Calculated properties

Pt12CuNi2 in I4/m, tetragonal by SevenNet-0 (machine-learned potential) (remark: without LO-TO splitting) => ω_max(Γ) 165 cm-1
C6H8N2 in P2_1/c, monoclinic, at a pressure of 4.5 GPa by rVV10 (remark: without LO-TO splitting) => ω_max(Γ) 3097 cm-1
GeH3Cl in Cmc2_1, orthorhombic, at a pressure of 4 GPa by HSE06+D3 (remark: without LO-TO splitting) => ω_max(Γ) 2284 cm-1
Cr3Re4 in I4/mmm, tetragonal by PET-OMat-S (machine-learned potential) (remark: without LO-TO splitting) => ω_max(Γ) 273 cm-1
C2H6Hg2O6S2 in C2/c, monoclinic, at a pressure of 6 GPa by rVV10 (remark: without LO-TO splitting) => ω_max(Γ) 3128 cm-1
Zr2Co2Li in Immm by PET-OMat-S (machine-learned potential) (remark: without LO-TO splitting) => ω_max(Γ) 500 cm-1
Ru3Sn4 in R-3m, rhombohedral by GGA-PBEsol (remark: without LO-TO splitting) => ω_max(Γ) 195 cm-1
ScCuF6 in R-3m, rhombohedral by r2SCAN meta-GGA (remark: without LO-TO splitting) => ω_max(Γ) 624 cm-1
In6PAs5 in C222, orthorhombic by GFN1-xTB (tight binding) (remark: without LO-TO splitting) => ω_max(Γ) 326 cm-1
NaCuS in P6_3/mmc, hexagonal by PET-MAD-S 1.6 (machine-learned potential) (remark: without LO-TO splitting) => ω_max(Γ) 288 cm-1
KNaZn3O4 in Cm, monoclinic by MACE-MPA-0 (machine-learned potential) (remark: without LO-TO splitting) => ω_max(Γ) 575 cm-1
PuIr3B2 in P6/mmm, hexagonal, under biaxial strain of +2.4% in the (0001) plane, other dimensions fixed by MACE-MPA-0 (machine-learned potential) (remark: without LO-TO splitting) => ω_max(Γ) 598 cm-1